Computed values

Q: What does PBEsol+DMFT give for BiFeCu (space group P4/nmm)?
A: The largest persistent d-electron local moment in the paramagnet is 2.005 μB and the maximum short-time (τ = 0) d-shell moment is 2.415 μB.

Q: What does PET-OMat-S+D3(BJ) (machine-learned potential) give for half-Heusler BiNiY (-2% equibiaxial strain in (001)) (remark: without LO-TO splitting)?
A: The highest phonon wavenumber at q = 0 (without LO–TO splitting) is 200 cm⁻¹.

Task: estimate the HSE12 result for Ru2Sb3 (space group R-3c) (on the lattice of Fe2Sb3).
Answer: density of electronic states g(E) within roughly 0.2 eV on either side of the Fermi level 0.432 states/eV per atom

Task: estimate the PET-MAD-S 1.6 (machine-learned potential) result for Hf4ZrN4 (space group I4/m) (-1.5% biaxial strain in the (001) plane).
Answer: strain energy Es 9.610 meV/atom and half-trace of the in-plane stress tensor (compression negative) -8.170 GPa

Q: What does rSCAN give for BeK4AsP (space group R3m)?
A: The CBM effective mass is 0.30 m₀.

Q: What does hybrid DFT (HSE06) give for BiCo2SbO6 (space group R-3) (treated as non-magnetic)?
A: The calculated electronic band gap is 0.00 eV.

Task: estimate the PBEsol+DMFT result for bismuth ferrite (space group P4mm) (+3% [100] uniaxial strain).
Answer: largest persistent d-electron local moment in the paramagnet 4.667 μB and maximum short-time (τ = 0) d-shell moment 4.697 μB

Task: estimate the MACE-MPA-0 (machine-learned potential) result for InCuS (space group R-3m) (remark: without LO-TO splitting).
Answer: highest phonon wavenumber at q = 0 (without LO–TO splitting) 394 cm⁻¹

Task: estimate the DFT (r2SCAN) result for RuCo3 (space group P-6m2).
Answer: density of electronic states g(E) within roughly 0.2 eV on either side of the Fermi level 0.943 states/eV per atom, ⟨vF⟩ 3.344 10⁵ m/s, spin polarisation in the vicinity of the Fermi level -21.88 % and maximum local spin moment 1.935 μB

Q: What does DFT (r2SCAN) give for NiCo6Ag (space group P4/mmm)?
A: The total magnetic moment per atom is 1.52 μB per atom.

Task: estimate the MACE-MPA-0 (machine-learned potential) result for PtCo6Ir (space group P-6m2).
Answer: bulk modulus B 224 GPa

Task: estimate the PET-MAD-S 1.6 (machine-learned potential) result for InGa3B3As7 (space group R3m).
Answer: bulk modulus B 81 GPa

Q: What does hybrid DFT (HSE06) give for silicon monoselenide (space group Fm-3m) (remark: doubtful: it includes the strain energy of another functional's geometry)?
A: The E_form is 0.16 eV per atom.

Task: estimate the DFT (LDA) result for Al2Co7 (space group P-3m1) (ferromagnetically ordered).
Answer: total magnetic moment per atom 1.04 μB per atom

Q: What does DFT (r2SCAN) give for Mo2Ti3C2N3 (space group R3m)?
A: The lattice parameter a is 3.022 Å, the unit-cell edge length c is 37.78 Å, the crystallographic density Dx is 6.694 g/cm³, the average distance from each atom to its closest neighbor is 2.122 Å, the shortest bond length from Mo to its first coordination sphere is 2.125 Å and the longest Mo–X distance (X = first-shell neighbor) is 2.261 Å.

Q: What does DFT (r2SCAN) give for Sr4CoAg3 (space group R-3m) (remark: not the ground state)?
A: The density of electronic states g(E) within roughly 0.2 eV on either side of the Fermi level is 0.838 states/eV per atom, the spin polarisation in the vicinity of the Fermi level is -9.51 %, the arithmetic mean of the Voigt and Reuss shear moduli is 14.53 GPa, the modulus of elasticity (Hill average) is 37.54 GPa, the C11 is 49.63 GPa and the C12 is 20.72 GPa.

Q: What does DFT (LDA) give for Al2CrTa3C2 (space group P3m1)?
A: The V/N is 13.2 Å^3/atom.

Task: estimate the hybrid DFT (HSE06) result for InAl5P2As4 (space group P3m1).
Answer: calculated minimum direct band gap 2.018 eV and median of the energy distribution of optical transitions 5.390 eV

Task: estimate the PBE0 result for AlLaOSe2 (space group P4/nmm).
Answer: calculated minimum direct band gap 2.966 eV

Task: estimate the DFT (r2SCAN) result for SiC2N4 (space group Pn-3m) (+3% (001) biaxial strain, out-of-plane dimension fixed).
Answer: strain energy Es 24.11 meV/atom and half-trace of the in-plane stress tensor (compression negative) 6.122 GPa

Task: estimate the rVV10 result for WTiV2S8 (space group Pmm2).
Answer: total magnetic moment per atom 0.09 μB per atom

Q: What does PBEsol+SOC give for HgMnSSe (space group P3m1) (remark: not the ground state)?
A: The calculated electronic band gap is 0.00 eV.

Q: What does PET-MAD-S 1.6 (machine-learned potential) give for Zn3BeSe2Te2 (space group Pmm2)?
A: The E_form is -0.69 eV per atom.

Task: estimate the DFT (PBEsol) result for InScTi6N2 (space group P4/mmm).
Answer: E_form -0.89 eV per atom